DFT results

According to r2SCAN+U, trigonal HoCrTeO6 (P-31c) (remark: 4f moments left out) has a magnetic moment per atom of 0.00 μB per atom.
At the r2SCAN level, monoclinic La2Sn2O7 (P2_1/c) shows a magnetic moment per atom of 0.00 μB per atom.
According to r2SCAN, cubic ordered Mg0.5Zn0.5Ni3N (Fm-3m) has a magnetic moment per atom of 0.00 μB per atom.
According to r2SCAN, parsonsite (Pb2UO2(PO4)2) has a magnetic moment per atom of 0.00 μB per atom.
According to r2SCAN, monoclinic Tb2NiSi2 (C2/m) (remark: 4f moments left out) has a magnetic moment per atom of 0.00 μB per atom.
At the r2SCAN level, orthorhombic MnFe14Ge (Cmmm) shows a magnetic moment per atom of 2.46 μB per atom.
According to r2SCAN+rVV10, triclinic LiCu8 (P-1) has a magnetic moment per atom of 0.00 μB per atom.
At the r2SCAN level, rhombohedral Zn3Al2Te6 (R3) shows a magnetic moment per atom of 0.00 μB per atom.
According to r2SCAN, orthorhombic DyFe5B2 (Immm) (remark: 4f moments left out) has a magnetic moment per atom of 1.32 μB per atom.
According to r2SCAN, cubic MnRhBe2 (Fm-3m) has a magnetic moment per atom of 0.83 μB per atom.
According to r2SCAN, trigonal CaY2Se3 (P-3m1) has a magnetic moment per atom of 0.00 μB per atom.
At the r2SCAN level, Sr2PdGa3 (P6/mmm) shows a magnetic moment per atom of 0.00 μB per atom.
According to r2SCAN+rVV10, cubic ordered HgSe0.25S0.75 (P-43m) has a magnetic moment per atom of 0.00 μB per atom.
At the r2SCAN level, Na2CdSiO4 (I-42m) shows a magnetic moment per atom of 0.00 μB per atom.
At the r2SCAN level, Tl2IrF6 (P-3m1) shows a magnetic moment per atom of 0.00 μB per atom.
According to HSE06, rhombohedral YCu3Se3 (R-3) has a magnetic moment per atom of 0.00 μB per atom.